Q: What does r2SCAN give for an In atom (bonded to 6 O; 2.83 Å from the defect) at interstitial H (charge +1; as a hydroxyl; nearest metals Ga at 2.3 Å, Zn at 2.6 Å, In at 2.8 Å, In at 2.9 Å and In at 3.0 Å) in InGaZnO4 with an amorphous structure (remark: such values missed their lab check, which had only other elements; a learned potential made the glass; includes a lasting rearrangement of the glass)?
A: The ¹¹⁵In quadrupole coupling C_Q (eQV_zz/h) is 177 MHz and the ηQ is 0.31.